Calculated properties

Formula	System	Theory	Remark	Site-projected s spin magnetisation (PAW sphere) [electrons]	l = 1 projected spin population in the atom's PAW augmentation sphere [electrons]
a-InGaZnO4 at a low density of 4.75 g/cm³	O atom (neighbours In at 2.05 Å (which has 4 O), In at 2.10 Å (5 O), In at 2.14 Å (3 O); 2.82 Å from the defect) at an O vacancy holding one H (charge 0; as H on metal; the missing O was bonded to 2 In and 1 Ga; nearest metals Ga at 1.8 Å, In at 2.3 Å, Zn at 2.9 Å, In at 3.0 Å and Ga at 3.1 Å)	LAK on r²SCAN geometries	a learned potential made the glass; this form is never the stable one in HSE06	0.012	0.073